Ge2 Se2 Sn1 Te1 in P3m1 was studied in PET-OMAD-S (machine-learned potential), where its E_f equals -0.25 eV per atom.

Within DFT (LDA), ordered Ga0.6Al0.4N in Cm (remark: doubtful: it includes the strain energy of another functional's geometry) is found to have an E_f of -1.15 eV per atom.

Within WC, the (11-20) surface of Li4Mg2AuGa in R3m (6.9 Å film) is found to have a work function φ of 3.32 eV.

Within DFT-PBE, a (100)-oriented Ag1 Al5 surface in C2/m (thickness t = 21.2 Å) is found to have a γ_surf of 0.83 J/m².

Within AM05, a (110)-oriented Ge2 Si2 Ti1 W1 surface in F222 (thickness t = 8.2 Å) is found to have a N(E) within ~0.2 eV of EF of 0.597 states/eV per atom.

Within DFT-PBEsol, the (11-20) surface of Sn2Si3C2Ge3 in R3m (5.6 Å film) is found to have a N(E) within ~0.2 eV of EF of 0.331 states/eV per atom.

Within HSE06@PBE, a (100)-oriented C1 O4 Sn1 surface in I-4 (thickness t = 9.7 Å) is found to have an electron affinity of 5.96 eV.

a (010)-oriented In1 N3 Sc1 Y1 surface in Imm2 (thickness t = 9.4 Å) was studied in DFT-PBEsol, where its VBM depth below vacuum equals 3.93 eV.

C3 Si2 Sn1 in Cmc21 was studied in SevenNet-l3i5 (machine-learned potential), where its V/N equals 12.1 A^3/atom.

The (0001) facet of geikielite (magnesium metatitanate) in R-3 (thickness t = 18.5 Å) was studied in DFT-PBE (remark: doubtful: it includes the strain energy of another functional's geometry), where its γ_surf equals 1.06 J/m².

In the lab, BiOCl (P4/nmm) shows a band gap of 3.2 eV (approximate value). tetragonal bismuthyl chloride was studied in HSE06@PBE, where its calculated E_gap equals 3.63 eV.

3R-indium zinc sulfide was studied in rVV10 (remark: doubtful: it includes the strain energy of another functional's geometry), where its E_f equals -0.69 eV per atom.

A neutral N-site vacancy in zirconium mononitride (ZrN) in P63/mmc (supercell of 36 atoms) was studied in DFT-PBEsol, where its N(E) within ~0.4 eV of EF equals 0.289 states/eV per atom.

Within DFT-PBEsol, the (001) facet of magnesium difluoride (MgF2) in Pa-3 (thickness t = 5.0 Å) (remark: doubtful: it includes the strain energy of another functional's geometry) is found to have a γ_surf of 0.76 J/m².

A neutral O vacancy (site 2 of 2) in SrCaAl2O6 in P4/mmm (30-atom cell) was studied in DFT-PBE (remark: doubtful), where its N(E) within ~0.4 eV of EF equals 0.480 states/eV per atom.

A film, in (110) orientation, of gallium(III) arsenide (GaAs) (thickness ≈ 8 Å, P substituted for the outermost As) was studied in MS2, where its electron affinity equals 4.14 eV.